Computed values

According to r2SCAN, cubic SrTiO3 (Pm-3m) with Si on 12.5% of the Ti sites (2.1×10²¹ cm⁻³) (periodic array of neutral dopants, at the undoped r2SCAN lattice, no spin-orbit coupling) (remark: the same calculation in HSE06 missed its lab check) has a computed change in the gap between the host-like VBM and CBM on doping of -0.068 eV.
At the LAK on r²SCAN geometries level, AlN (P63mc) with Y on 2.78% of the Al sites (1.3×10²¹ cm⁻³) (periodic array of neutral dopants, at the undoped r2SCAN lattice, no spin-orbit coupling) (remark: the same calculation in HSE06 missed its lab check; other states lie between the host-like edges) shows a computed change in the gap between the host-like VBM and CBM on doping of -0.005 eV.